According to DFT-PBEsol, TiW3N2 (Imm2) has a volume of 11.8 Å³ per atom. At the DFT-PBE level, ordered W0.25Mo0.75Se0.5Te1.5 (P3m1, No. 156) shows a theoretical band gap of 0.27 eV. At the DFT-PBE level, Fe2NiPt (P2/m, No. 10) (under biaxial strain of -1.5% in the (001) plane) shows a density of states within about 0.2 eV of the Fermi level of 0.841 states/eV per atom, a mean Fermi velocity of 3.251 10⁵ m/s, a spin polarisation near the Fermi level of -52.46 %, a largest spin moment on one atom of 2.786 μB, an energy relative to the unstrained cell of 7.650 meV/atom and a mean in-plane stress, positive in tension of -6.654 GPa. At the MACE-MPA-0 (machine-learned potential) level, NiPt (Pm-3m, No. 221) (remark: doubtful: the cell is unstable against strain in DFT) shows an elastic constant C11 of 157.3 GPa, an elastic constant C12 of 239.0 GPa and an elastic constant C44 of 113.8 GPa. According to SevenNet-l3i5 (machine-learned potential), AlO6ScY2 (R3, No. 146) has a volume of 12.4 Å³ per atom. According to MACE-MPA-0 (machine-learned potential), BeP2Sn (I-42d, No. 122) has a formation energy of -0.24 eV per atom. According to RPBE, MnSe (P63/mmc, No. 194) (remark: not the ground state) has a theoretical band gap of 0.00 eV. When MnSe (NaCl type, Fm-3m) is measured, the band gap is 2.5 eV. According to MACE-MPA-0 (machine-learned potential), Bi2FeAlO6 (R3) has a shear modulus (Hill average) of 48.39 GPa, a Young's modulus (Hill average) of 125.8 GPa, an elastic constant C11 of 220.6 GPa, an elastic constant C12 of 106.3 GPa, an elastic constant C13 of 38.17 GPa and an elastic constant C33 of 164.8 GPa. According to MACE-MPA-0 (machine-learned potential), NbO5Ta (Pmn21, No. 31) (+1% axial strain along [010] at fixed cross-section) has an energy relative to the unstrained cell of 0.999 meV/atom and a uniaxial stress, positive in tension of 2.124 GPa. According to PET-OMat-S+D3(BJ) (machine-learned potential), B2LaS6Sc (R-3, No. 148) has a lowest optical phonon at the zone centre (negative if imaginary) of -60.90 cm⁻¹. According to DFT-PBEsol, AgIn (Pm) has a theoretical band gap of 0.00 eV. According to DFT-PBEsol, ordered HfGe0.5Si0.5O4 (P3m1, No. 156) has a formation energy of -2.69 eV per atom.